Task: estimate the DFT (r2SCAN) result for Sn₄Sb [C2/m, #12].
Answer: average volume per atom 28.8 Å³/atom

Task: estimate the r²SCAN+rVV10 result for MgCN₂ [I4̄2d, #122].
Answer: average volume per atom 7.6 Å³/atom

Task: estimate the an optimally tuned hybrid with spin-orbit coupling result for Be5Te4S [I-4].
Answer: theoretical energy gap 2.96 eV

In experiments on GdVO4 (I41/amd), the density is 5.48 g/cm³ (zircon, single crystal).
Q: What does hybrid DFT (HSE06) give for GdVO₄ [I4₁/amd, #141]?
A: The theoretical smallest direct gap is 4.62 eV, the ρ_calc is 5.48 g cm⁻³ and the formation energy with respect to competing phases is -209 meV per atom.

Task: estimate the DFT (r2SCAN) result for ordered TaFe₂Ga₀.₅Al₀.₅ [P4/mmm, #123].
Answer: net magnetization 0.00 Bohr magnetons per atom

Q: What does r²SCAN+rVV10 give for MgBiSb₂ [P2₁/m, #11]?
A: The theoretical energy gap is 0.00 eV.

Task: estimate the DFT (r2SCAN) result for LaZn10Al [I41/amd].
Answer: E_f -0.26 eV per atom

Task: estimate the r²SCAN+rVV10 result for Pd₂P₃S [Pbcn, #60].
Answer: shear modulus of elasticity 41 GPa and modulus of elasticity 107 GPa

Q: What does DFT (r2SCAN) give for Fe₃Zn [Fm3̄m, #225]?
A: The largest site-resolved magnetic moment is 2.90 Bohr magnetons, the magnetization is 1.90 T, the Fermi-level spin polarization magnitude is 16 % and the FM stabilisation energy against the most favourable competing order is 123 meV per magnetic atom.

Task: estimate the r²SCAN+rVV10 result for BiP₂O₆ [Ccce, #68].
Answer: net magnetization 0.00 Bohr magnetons per atom

Task: estimate the HSE06 with spin-orbit coupling result for SnSe [R3̄m, #166].
Answer: energy gap Eg from HSE06 with spin-orbit interaction 0.00 eV, E_inv (HSE06, negative for inverted bands) 0.00 eV and topologically nontrivial band gap calculated with HSE06 0.00 eV

Q: What does r²SCAN, from the optical spectrum give for Li₃Mg₃Pd₃Si₂P [Imm2, #44]?
A: The free-carrier plasma frequency ωp is 4.56 eV.